First-principles data

amorphous indium-zinc oxide (2:1 In:Zn), Zn atom (bonded to 4 O; 3.75 Å from the defect) at an O vacancy holding two H (charge 0; as two H on metals; the missing O was bonded to 4 In; nearest metals In at 2.1 Å, In at 2.3 Å, In at 2.4 Å, In at 2.8 Å and Zn at 3.7 Å) by LAK on r2SCAN geometries (remark: such values missed their lab check; a learned potential made the glass) -> ⁶⁷Zn NMR quadrupolar coupling parameter C_Q 19.2 MHz